Computed values

We ran r2SCAN+D4 on ordered W₀.₅Mo₀.₅Se₂ (Pmm2) and found that its energy above competing phases is 24 meV/atom.
We ran rev-vdW-DF2 on BrGeI (Pmmn) and found that its energy above competing phases is 39 meV/atom.
We ran r2SCAN+rVV10 on Cr₆InO₂₄Rb₂Tl₃ (C2/m) and found that its energy above competing phases is 6 meV/atom.
When BBeHf (Pmmm) is calculated with r2SCAN+rVV10, the energy above competing phases is 32 meV/atom.
When DyLiO₆Ti₂ (Pmn2₁) is calculated with r2SCAN, the energy above competing phases is 43 meV/atom.
We ran r2SCAN+rVV10 on HfKSSe (P2₁/m) and found that its energy above competing phases is 45 meV/atom and its states at Fermi level is 0.35 per eV per atom.
When B₃InMg₂ (P6̄m2) is calculated with r2SCAN, the energy above competing phases is 29 meV/atom and the states at Fermi level is 0.26 per eV per atom.
When Mg5ScAl7Si5N18 (P1) is calculated with r2SCAN, the energy above competing phases is 29 meV/atom.
We ran r2SCAN on ordered GeSb₀.₅P₁.₅ (Pnma) and found that its energy above competing phases is 7 meV/atom.
We ran r2SCAN on O₆RbTaW (P4₁) and found that its energy above competing phases is -25 meV/atom.
We ran r2SCAN+D4 on I₂Pt (C2/m) and found that its energy above competing phases is 49 meV/atom.
We ran r2SCAN on Be₈P₈Sc₃ (P3̄m1) and found that its energy above competing phases is 5 meV/atom and its states at Fermi level is 0.23 per eV per atom.
We ran r2SCAN on Be₇LiOs₂Si₂ (R3m) and found that its energy above competing phases is 36 meV/atom and its states at Fermi level is 0.32 per eV per atom.
We ran r2SCAN on B₄Hg₆O₉ (R3) and found that its energy above competing phases is 29 meV/atom.
We ran r2SCAN on CaGePt (I4₁md) and found that its energy above competing phases is 13 meV/atom and its states at Fermi level is 0.42 per eV per atom.
When C₄RuSc₃ (Immm) is calculated with r2SCAN, the energy above competing phases is -93 meV/atom and the states at Fermi level is 0.32 per eV per atom.
We ran r2SCAN+rVV10 on I₂Mg₉Se₈ (P3̄m1) and found that its energy above competing phases is 25 meV/atom.
When Al₂HgTe₄ (P4̄2m) is calculated with r2SCAN+rVV10, the energy above competing phases is 16 meV/atom.
When CsAgICl (Cmc21) is calculated with r2SCAN+rVV10, the energy above competing phases is 44 meV/atom.
We ran r2SCAN on LiN₂YZn (P3m1) and found that its energy above competing phases is 15 meV/atom.
We ran HSE06 on AlCuP₄Sn₂ (I4̄2m) and found that its energy above competing phases is 1 meV/atom.
We ran r2SCAN+rVV10 on ZrOF₂·6H₂O (P2/m) and found that its energy above competing phases is 34 meV/atom.
We ran r2SCAN on half-Heusler MgPtSb (F-43m) and found that its energy above competing phases is -101 meV/atom and its states at Fermi level is 0.40 per eV per atom.
We ran r2SCAN+rVV10 on As₂S₃ (P2₁) and found that its energy above competing phases is 11 meV/atom.
When RbTl2In2Br5 (P2) is calculated with r2SCAN+rVV10, the energy above competing phases is 25 meV/atom.
When B₃C₄CaN (Pmm2) is calculated with HSE06, the energy above competing phases is 14 meV/atom.
We ran r2SCAN+rVV10 on LiS₇SiY₃ (P6₃) and found that its energy above competing phases is -27 meV/atom.
We ran r2SCAN+rVV10 on Na2RhH3 (Immm) and found that its energy above competing phases is 57 meV/atom and its states at Fermi level is 0.13 per eV per atom.
We ran r2SCAN+D4 on Bi₃CdIO₅ (P2₁) and found that its energy above competing phases is 64 meV/atom.
We ran r2SCAN on Se₄SiSn₂ (Pc) and found that its energy above competing phases is 42 meV/atom.
When GeIr₃Mg₂ (P6₃/mmc) is calculated with r2SCAN, the energy above competing phases is 32 meV/atom and the states at Fermi level is 0.67 per eV per atom.
We ran r2SCAN+rVV10 on HoKS₂ (P6₃/mmc) and found that its energy above competing phases is 5 meV/atom.